DFT results

Crystal & Symmetry & Case & Method & True compressive stress (at 0.8% compressive strain) [GPa] & True compressive stress (at 2% compressive strain) [GPa] & True compressive stress (at 4% compressive strain) [GPa] & True compressive stress (at 6% compressive strain) [GPa] & True compressive stress (at 8% compressive strain) [GPa] & True compressive stress (at 10% compressive strain) [GPa] \\
\hline
trigonal silica & P3_121 & low-quartz structure, compression ∥ [2-1-10], zero lateral and shear stresses & r2SCAN meta-GGA & 0.62 & 1.58 & 3.25 & 5.04 & 6.97 & 8.81 \\